Calculations on 6H-carborundum (starting from the P63mc structure) with DFT (PBE) yield a ΔE relative to R3m of -0.28 meV per atom.